Simulation summary

double perovskite Ba2MgUO6 by r2SCAN+U => average volume per atom 14.8 Å³/atom
orthorhombic ReCoIr4 (space group Amm2) by r²SCAN => heat of formation -0.06 eV atom⁻¹